First-principles data

[r²SCAN] orthorhombic BaMg2S3 [Immm], (010) slab, d_slab = 5.2 Å: ionisation energy = 5.58 eV
[HISS] monoclinic Ti2Pt3S5Se5 [Cm], two-dimensional structure, 1L (remark: doubtful: this k-mesh is coarse for a metal): ionisation energy = 6.58 eV
[r²SCAN] RaO, (11-20) thin film, ~12 Å thick, outermost Ra replaced by Sr: ionisation energy = 2.54 eV
[GGA-PBEsol] trigonal Nd2CN2O2 [P-3m1], (10-11) slab, d_slab = 6.2 Å: ionisation energy = 2.51 eV
[GAM] Pt4S3Se5, two-dimensional structure (remark: doubtful): ionisation energy = 5.67 eV
[HSE] tetragonal CsCuF3 [P4/mbm], (101) slab, d_slab = 8.4 Å: ionisation energy = 7.46 eV
[r²SCAN] Cs2HOCl, (010) thin film, roughly 9 angstroms thick, using the ordered phase's crystallographic axes, outermost cesium atoms replaced by potassium: ionisation energy = 5.02 eV
[DFT-LDA] monoclinic CaMg5Se6 [C2/m], (010) slab, d_slab = 11.7 Å: ionisation energy = 5.16 eV
[GGA-PBEsol] anticotunnite Li2O, (010) slab, d_slab = 6.2 Å: ionisation energy = 3.81 eV
[r²SCAN+rVV10] cubic Cs2LiFeCl6 [Fm-3m], (110) slab, d_slab = 7.1 Å (remark: not the ground state): ionisation energy = 6.89 eV
[HLE16] monoclinic MnPt2Se6 [C2/m], two-dimensional structure, 1L: ionisation energy = 6.70 eV
[vdW-DF-cx] trigonal ScBN2 [P3m1], (11-20) slab, d_slab = 9.1 Å: ionisation energy = 2.39 eV
[DFT-LDA] monoclinic Pb5S2SeTe2 [C2/m], (010) slab, d_slab = 6.5 Å: ionisation energy = 4.49 eV
[HSE] Al5P2AsSb2 [Imm2], (100) surface, 8.2 Å film: ionisation energy = 5.75 eV
[r²SCAN+D3(BJ)] monoclinic InAlS3 [C2/m], two-dimensional structure, 2-layer stack: ionisation energy = 7.13 eV
[r²SCAN+D3(BJ)-ATM] Cu2CdSiS3Se [Cm], (010) surface, 7.7 Å film: ionisation energy = 5.84 eV
[r²SCAN] Hf3ZrS2Se6, neutral hafnium-site vacancy (site 3 of 3) in a sheet, supercell of 36 atoms: ionisation energy = 6.24 eV
[GGA-PBEsol] monoclinic In4GaPSb4 [Cm], (010) slab, d_slab = 4.5 Å: ionisation energy = 4.91 eV
[r²SCAN] monoclinic CaP4 [P21/c], (010) slab, d_slab = 7.7 Å: ionisation energy = 4.52 eV
[DFT-LDA] HfNAt, two-dimensional structure: ionisation energy = 5.32 eV
[r²SCAN] monoclinic MgSbSe2Br [C2/m], (110) slab, d_slab = 11.3 Å: ionisation energy = 5.99 eV
[r²SCAN+D4] tetragonal NaBeP [P4/nmm], (101) slab, d_slab = 13.0 Å: ionisation energy = 4.53 eV
[MS-B86bl] Al2C [P63/mmc], (11-20) surface, 9.3 Å film: ionisation energy = 4.04 eV
[HSE] triclinic PdSeI2 [P-1], (010) slab, d_slab = 12.8 Å: ionisation energy = 6.04 eV